{"compound": "ZnAl3", "space_group": "Pm-3m", "system": "spin-orbit: if heavy", "method": "isotropic Eliashberg theory in r²SCAN", "T_c from the isotropic Eliashberg equations using r2SCAN with any SOC correction applied [K]": 1.2}
{"compound": "Ca3SbO", "space_group": "Pm-3m, cubic", "system": "spin-orbit: if heavy", "method": "Eliashberg theory (on r²SCAN's linear response, with PBEsol's spin-orbit correction)", "T_c from the isotropic Eliashberg equations using r2SCAN with any SOC correction applied [K]": 0.2, "T_c (anisotropic Eliashberg, r2SCAN, any SOC correction included) [K]": 0.3, "λ_e-ph": 0.39, "electron-phonon-coupling-weighted log-average phonon energy [meV]": 17.0, "Sommerfeld coefficient γ (r2SCAN, SOC-corrected where applicable) [mJ/(mol K²)]": 8.67, "r2SCAN London penetration depth λ_L in the clean limit, including any SOC correction [nm]": 67}
{"compound": "Li2PdCuH6", "space_group": "Fm-3m, cubic", "system": "spin-orbit: if heavy", "method": "isotropic Eliashberg theory in r²SCAN", "T_c from the isotropic Eliashberg equations using r2SCAN with any SOC correction applied [K]": 25.2}
{"compound": "ScAl2C2", "space_group": "P-3m1, trigonal", "system": "spin-orbit: if heavy", "method": "isotropic Eliashberg theory in r²SCAN", "T_c from the isotropic Eliashberg equations using r2SCAN with any SOC correction applied [K]": 0.3}